Task: estimate the r2SCAN+rVV10 result for GaN(0001) with three Cl for every four top Ga atoms and adsorbed OH (coverage 0.95 per nm², reacted: its O on 2 Ga, Cl came loose from the slab, and in the surface 3 Ga-Cl bonds opened) (remark: not checked against measurements; the slab has an unscreened polarization field; other products may be lower).
Answer: reactive adsorption energy relative to the gas-phase molecule (negative = exothermic) -1.83 eV